Calculated properties

Bi₂TeSe₅ in R3̄m; r2SCAN+rVV10; volume: 28 Å³/atom
GeAs₂Se₅ in P2; r2SCAN+rVV10; volume: 28 Å³/atom
ZnIn₂GeN₄ in Pna2₁; DFT-r2SCAN; volume: 14 Å³/atom
Nb₁₁Tc₇O₅₂ in P3; DFT-r2SCAN; volume: 17 Å³/atom
OsNbO₄ in P4̄2₁m; DFT-r2SCAN; volume: 11 Å³/atom
Lu₂WRu₆Sn₃ in Immm; DFT-r2SCAN; volume: 17 Å³/atom
YSi5 in Immm; DFT-r2SCAN; volume: 17 Å³/atom
Ni₂Pd₅Cu₄Au in P3̄m1; DFT-r2SCAN; volume: 13 Å³/atom
NiTaN₂ in C2/m; DFT-r2SCAN; volume: 12 Å³/atom
Na2Mg6(CO3)7 in P-3c1; DFT-r2SCAN; volume: 10 Å³/atom
Ca₃Ga₃As₄ in C2/m; DFT-r2SCAN; volume: 25 Å³/atom
Cu₂GaGe in P3̄m1; DFT-r2SCAN; volume: 15 Å³/atom